First-principles data

With MS-PBEl, we obtain for SnSi6C in P3m1 (remark: doubtful) a DOS within ~0.4 eV of EF of 0.135 states/eV per atom.

With DFT-PBEsol, we obtain for the (110) surface of Co2Si in Pnma (8.8 Å film) a total magnetic moment per atom of 0.40 μ_B/atom.